Calculated properties

Compound & Space group & System & Functional & Result \\
\hline
monoclinic Hg₂AlBr₅ & P2₁ & neutral vacant mercury site, Hg-rich conditions & r2SCAN+rVV10 & formation energy E_f 0.75 eV \\
trigonal IrSnGe₃ & P3₁21 & - & r²SCAN & theoretical density 9.36 g/cm3; E_hull (compound itself excluded from the hull) 99 meV/atom; atomisation energy per atom 4.47 eV/atom; DOS at the Fermi level 0.29 per eV per atom \\
Li2PbTeO6 & R-3 & - & HSE & calculated minimum direct band gap 2.59 eV; calculated SOC-corrected band gap 2.49 eV \\
triclinic NaSrSbSe₃ & P1 & - & r2SCAN+rVV10 & theoretical density 4.58 g/cm3; E_hull (compound itself excluded from the hull) 23 meV/atom; atomisation energy per atom 3.60 eV/atom \\